When Pd4Zr3SbPAs2 (No. 42) is calculated with HSE12 (remark: doubtful: it includes the strain energy of another functional's geometry), the Zr3Pd4Sb2As2–Zr3Pd4P2As2 mixing energy (I-42m endmembers as reference) is 10.26 meV per atom.